{"compound": "TaTcIrAl(110)", "space_group": "F-43m", "system": "film thickness 8.7 Å", "method": "rev-vdW-DF2", "remark": "doubtful: it includes the strain energy of another functional's geometry", "specific surface energy [J/m2]": 2.91}
{"compound": "MnRuIn2Sn2", "space_group": "P42_12", "method": "PBEsol", "mean atomic volume [Å³ per atom]": 19.4}
{"compound": "KSrRhH6(110)", "space_group": "F-43m", "system": "film thickness 8.1 Å", "method": "HSE06", "computed band-gap energy [eV]": 4.26}
{"compound": "Mn3Al4", "space_group": "I4/mmm", "system": "Zn replacing Mn (8-fold site), site fraction 1/15", "method": "r²SCAN", "remark": "doubtful: the cells may be in different spin or electronic states, so their differences needn't come from the stated change", "a [Å]": 3.129, "unit-cell edge length c [Å]": 20.66, "doped-site bond distance d_avg, averaged over the 8 nearest neighbours [Å]": 2.662, "volume change per atom [%]": -0.078}
{"compound": "FeAg2CuO4", "space_group": "P2/m", "method": "r²SCAN", "remark": "doubtful", "computed widest gap in the density of states around E_F [eV]": 0.262, "computed energy gap between occupied and unoccupied states [eV]": 0.262}
{"compound": "B2 MnPd", "space_group": "Pm-3m", "method": "PBEsol", "remark": "not the ground state", "D(E) averaged from about 0.4 eV below to about 0.4 eV above E_F [states/eV per atom]": 0.574, "spin polarisation near the Fermi level [%]": -42.10, "largest local spin magnetic moment μ_spin [μB]": 3.988, "experiment": "MnPd (CuAuI type, P4/mmm): ordered moment = 4.4 μB (for Mn, 298 K, neutron diffraction)"}
{"compound": "K5PtAuO2", "space_group": "P4/mmm", "system": "neutral H interstitial, 36-atom supercell, referenced to the pure elements", "method": "mBEEF", "remark": "doubtful: it includes the strain energy of another functional's geometry", "energy of formation [eV]": -0.09}
{"compound": "MgScCu2Ga2", "space_group": "P-3m1", "method": "HSE06", "D(E) averaged from about 0.2 eV below to about 0.2 eV above E_F [states/eV per atom]": 0.344}
{"compound": "HgZnSe2", "space_group": "Pmn2_1", "method": "r²SCAN", "mean atomic volume [Å³ per atom]": 25.9}
{"compound": "HfTi2RuO8", "space_group": "Pmmm", "system": "vanadium replacing Ti (site 2 of 2), site fraction 1/6", "method": "r²SCAN", "remark": "not the ground state", "a [Å]": 3.074, "b [Å]": 6.541, "unit-cell edge length c [Å]": 6.576, "doped-site bond distance d_avg, averaged over the 6 nearest neighbours [Å]": 1.966, "volume change per atom [%]": -0.381}
{"compound": "In3GaAs4", "space_group": "Pm-3m", "method": "MS-B86bl", "E_form [eV/atom]": 0.00}
{"compound": "Fr2PdBr6", "space_group": "Fm-3m", "method": "PET-MAD-S 1.6+D3(BJ) (machine-learned potential)", "mean atomic volume [Å³ per atom]": 33.5}
{"compound": "Re2S3Se", "space_group": "P-1", "system": "2D slab, 2L", "method": "r2SCAN+D3(BJ)", "ionization potential [eV]": 5.82}
{"compound": "HfTiSi", "space_group": "Pnma", "method": "MACE-MPA-0 (machine-learned potential)", "G_VRH [GPa]": 80.12, "Hill Young's modulus E_H [GPa]": 206.5, "Poisson's ratio (Voigt–Reuss–Hill average)": 0.289, "polycrystalline longitudinal sound velocity [km/s]": 5.704, "v_t (polycrystal) [km/s]": 3.108, "elastic Debye temperature θ_D [K]": 401.6}
{"compound": "Hf5In", "space_group": "P-62m", "system": "(10-10) surface, 18.8 Å film", "method": "r2SCAN+D3(BJ)", "computed band-gap energy [eV]": 0.00}
{"compound": "L12 NbRu3", "system": "Co replacing Ru, x_Co = 16.7%", "method": "LAK", "D(E) averaged from about 0.4 eV below to about 0.4 eV above E_F [states/eV per atom]": 1.113}